Calculated properties

At the rev-vdW-DF2//r2SCAN+rVV10 level, the ligand transfer F* + GaCl3 → Cl* + GaFCl2, which hands Cl to a top Zr atom (originally bonded to 6 F) on β-phase ZrF4(100) (in-plane supercell area: 1.54 nm2) (remark: r2SCAN+rVV10 missed its lab check on barriers; a higher saddle may lie on the way) shows an activation barrier relative to the adsorbed state of 0.48 eV, a TS energy relative to separated reactants of -0.45 eV, a backward barrier from the adsorbed product state of 0.06 eV and an overall activation energy with desorption included, taken as the largest climb from any state to a later one of 1.55 eV.